{"compound": "AlN(10-10), with one NH2 on each top Al and one H on each top N", "system": "O atom (in C2H3O2, which has no bond to the surface; bonded to C; accepting 3 H bonds from N; one of 2 alike) of reacted acetic acid (split into C2H3O2 (with no bond to the surface) and H (on N)), coverage 1.08 per nm²", "method": "r2SCAN+rVV10", "remark": "other products may be lower", "d_O-C [Å]": 1.26, "shortest HB length rHB (H to acceptor, accepted from N–H) [Å]": 2.08, "height relative to the topmost heavy atom of the surface before adsorption [Å]": 0.9}
{"compound": "(101) face of alpha-cristobalite SiO2 carrying 4.9 hydroxyls per square nanometre as single silanols", "system": "O atom (in C6H13O3V; bonded to C and V; accepting an H bond from O) of the adsorbed product of the step O-VO(OiPr)2* + H → O-VO(OiPr)(OCMe2)* + H2 (earlier: VO(OiPr)3 binds at O-H and loses OiPr as iPrOH), adsorbed at an areal density of 0.61/nm²", "method": "r2SCAN+rVV10", "remark": "the product may have lower forms", "d_O-C [Å]": 1.43, "d_O-V [Å]": 1.85, "H···A contact length of the accepted hydrogen bond (D = O) [Å]": 1.67, "height relative to the topmost heavy atom of the surface before adsorption [Å]": 1.3}
{"compound": "bare Si(111) reconstructed 2×2 with adatoms and rest atoms", "system": "O atom (in CO; bonded to C) of reacted CO (inserted into a surface Si-Si bond), adsorbed at an areal density of 0.65/nm²", "method": "r2SCAN+rVV10", "remark": "the real surface's full reconstruction is left out; other products may be lower", "d_O-C [Å]": 1.19, "height relative to the topmost heavy atom of the surface before adsorption [Å]": 1.6}
{"compound": "clean (111) surface of iridium", "system": "O atom (bonded to C and Ti) of intact adsorbed Ti(OiPr)4, adsorbed at an areal density of 0.63/nm²", "method": "r2SCAN+rVV10", "d_O-C [Å]": 1.42, "d_O-Ti [Å]": 1.79, "height relative to the topmost heavy atom of the surface before adsorption [Å]": 4.4}